{"formula": "GaNaS2", "sg": "Pna21, No. 33", "xc": "r²SCAN", "ΔHf [eV atom⁻¹]": -1.12}
{"formula": "gallia (Ga2O3)", "sg": "Cc, No. 9", "measured": "Ga2O3 (β, C2/m): smallest direct gap = 4.9 eV (ARPES)", "xc": "HSE06", "calculated min. direct gap [eV]": 4.48}
{"formula": "LiRh2Ge", "sg": "Fm-3m", "xc": "PBEsol with the coupling to phonons", "linear specific heat coefficient [mJ/(mol K²)]": 2.72}
{"formula": "SrSiN2", "sg": "R-3m, No. 166", "xc": "r²SCAN", "density [g/cm^3]": 5.30, "E_compound − E_competing phases [meV per atom]": 792, "crystal binding energy relative to isolated atoms [eV atom⁻¹]": 4.61}
{"formula": "LiBiS2", "sg": "I41/amd", "xc": "r2SCAN, of the electrons alone, at long wavelengths", "optical refractive index": 3.925, "birefringence magnitude": 1.380}
{"formula": "NbTa6Sb", "sg": "Pm-3, No. 200", "xc": "r²SCAN", "net magnetization [μB per atom]": 0.00}
{"formula": "ordered CuSe0.5S0.5", "sg": "P3m1, No. 156", "xc": "r²SCAN", "calculated band gap Eg [eV]": 0.00}
{"formula": "LiNa2I3", "sg": "Cmc21, No. 36", "xc": "r2SCAN, of the electrons alone, at long wavelengths", "birefringence magnitude": 0.064, "optical refractive index": 1.684}
{"formula": "Mg7Sr2P", "sg": "P-3, No. 147", "case": "wavelength: 633, thickness: 10", "xc": "r²SCAN", "b* color value (+ yellow, − blue)": 2, "chroma C*": 3, "solar absorption efficiency of a flat surface [%]": 20, "visible light transmission (VLT) at 10 nm film thickness [%]": 26, "bandwidth of hyperbolic dispersion [eV]": 0.34, "difference in %R between polarizations (λ = 633 nm) [points]": 10}
{"formula": "Ba2Zn3Se", "sg": "R-3m", "xc": "PBE", "cell volume per atom [Å^3/atom]": 31.7}
{"formula": "CaCl2F8", "sg": "P4/mcc, No. 124", "xc": "r²SCAN", "ΔHf [eV atom⁻¹]": -1.60}
{"formula": "SbSeS", "sg": "R3m, No. 160", "xc": "PBEsol with the coupling to phonons", "linear specific heat coefficient [mJ/(mol K²)]": 6.28}